Simulation summary

Ta2LuYO8 in #3, at 4.5 GPa by PBEsol → first-shell O bond distance (max.) 1.971 Å, change in cell volume -2.774 %
L10 FeNi, (001)-plane biaxial strain: +1% by EAM (force field) → energy relative to the unstrained structure 0.981 meV atom⁻¹, direction-averaged in-plane stress σ_ip (positive for tension) 1.452 GPa
SrCr9P5 in P63/mmc by PBE → net magnetization 0.06 Bohr magnetons per atom
GaSc5N6 in #123 by PET-OMat-S+D3(BJ) (machine-learned potential) → formation enthalpy -1.79 eV per atom